formula & symmetry & case & method & remark & result \\
\hline
orthorhombic Y$_2$Pt & Pnma, no. 62 & Ni replacing Pt (NiPt), 1 in 8 & r2SCAN+SOC & - & density of states within about 0.4 eV of the Fermi level 0.890 states/eV per atom \\
Al5PAsSb3 & R3m & (11-20) surface, 8.4 Å film & HSE06 & - & ionization potential 5.49 eV \\
MgLa2GeO6 & R-3 & Ta substituting for La, 1 in 6 & LAK & doubtful: it includes the strain energy of another functional's geometry & substitution energy 4.47 eV \\
trigonal BaInCrF$_6$ & P3m1, no. 156 & neutral In self-interstitial (In$_\text{i}$), 54-atom cell & r2SCAN & - & calculated widest gap near the Fermi level 1.419 eV; calculated gap between filled and empty levels 1.419 eV \\
trigonal LaPt$_4$Ni & P$\bar{3}$1m, no. 162 & Ir replacing Pt (IrPt) (6-fold site), 1 in 24 & HSE06 & - & density of states within about 0.4 eV of the Fermi level 0.532 states/eV per atom \\
monoclinic KHfO$_3$(001) surface & C2/c, no. 15 & 8.3 Å film & r2SCAN & - & ionization potential 5.50 eV \\
Co3Pt3Ni2 & Immm & (100) surface, 3.6 Å film & PBEsol & - & work function 5.21 eV \\
monoclinic RbCuCl$_3$ (rubidium copper trichloride) & C2/c, no. 15 & neutral missing Cu atom (VCu) (site 1 of 2), 40-atom cell, from the pure elements & PET-OMat-S (machine-learned potential) & - & defect formation energy 1.80 eV \\
orthorhombic NbReS$_2$Te$_2$ & Imm2, no. 44 & neutral missing S atom (VS) (next to 2 Nb and 1 Re), 36-atom cell, from the pure elements & HSE06 & doubtful: it includes the strain energy of another functional's geometry & defect formation energy 3.58 eV \\
Rb2GeF6 & P63mc & Ba substituting for Rb (site 1 of 2), 1 in 8 & PBEsol & doubtful: the cell isn't fully relaxed & substitution energy -0.53 eV \\
monoclinic Cd$_2$ZnTe$_3$ & Cc, no. 9 & - & HSE06 & - & energy of formation -0.59 eV per atom \\
B2 RhIn & - & Cr replacing Rh (CrRh), 1 in 16 & MACE-MPA-0 (machine-learned potential) & - & substitution energy 1.65 eV \\
monoclinic ordered Mg$_{0.5}$Zn$_{0.25}$Hg$_{0.25}$F & P2/m, no. 10 & - & HSE06 & doubtful: it includes the strain energy of another functional's geometry & energy of mixing from MgHgF2 and MgZnF2 in the R-3m structure -4.871 meV/atom \\
triclinic Ti$_2$Nb$_4$CN$_5$ & P1, no. 1 & O replacing N (ON) (site 1 of 5), 1 in 15 & HSE06 & - & density of states within about 0.4 eV of the Fermi level 0.320 states/eV per atom \\
wolframite-type indium vanadate(001) surface & - & 9.8 Å film & rSCAN & - & electron affinity 5.14 eV \\
Rb2PdBr4Cl2 & I4/mmm & (101) surface, 5.9 Å film & rev-vdW-DF2 & - & electron affinity 5.21 eV \\
Ba2Cd & I4/mmm & (110) surface, 14.8 Å film & HSE06 & - & density of states within about 0.2 eV of the Fermi level 0.988 states/eV per atom \\
monoclinic CuGe$_2$As$_3$ & Cc, no. 9 & Si replacing Ge (SiGe) (site 1 of 2), 1 in 12 & PET-OMat-S (machine-learned potential) & - & substitution energy -0.02 eV \\
monoclinic Pb$_2$SeO$_4$F$_2$(001) surface & C2/c, no. 15 & 8.3 Å film & TM & - & calculated band gap 3.93 eV \\
monoclinic YScGa$_2$N$_4$ & P2/m, no. 10 & neutral missing Sc atom (VSc), 32-atom cell, from the pure elements & r2SCAN+D3(BJ) & - & defect formation energy 9.27 eV \\
orthorhombic Ta$_{13}$W$_3$ & Amm2, no. 38 & - & r2SCAN+D3(BJ)-ATM & - & density of states within about 0.4 eV of the Fermi level 1.095 states/eV per atom \\
triclinic Pd$_8$GaTe$_2$(010) surface & P$\bar{1}$, no. 2 & 12.0 Å film & HSE06 & doubtful: it includes the strain energy of another functional's geometry & surface energy 1.00 J/m² \\
rhombohedral Ca$_2$AuO$_2$Br & R$\bar{3}$m, no. 166 & - & r2SCAN+D4 & - & mean electron mass 0.56 electron masses \\
hexagonal KPbP(11$\bar{2}$0) surface & P6$_3$mc, no. 186 & 6.2 Å film & r2SCAN+SOC & doubtful: it includes the strain energy of another functional's geometry & surface energy 0.42 J/m² \\